DFT results

PET-OMAD-S (machine-learned potential) run on hexagonal Ir3Ca5O12 (space group P-62m), strontium-on-calcium substitution (Sr(Ca)) (6-fold site), 1 of 10 replaced finished: substitution energy = 0.30 eV
hybrid DFT (HSE06) run on tetragonal Al6CuNi3Ru2 (space group P4mm), neutral copper antisite on the aluminum site (Cu(Al)) (site 1 of 6), 48-atom cell, chemical potentials of the pure elements (remark: doubtful: it includes the strain energy of another functional's geometry) finished: defect formation energy = 3.11 eV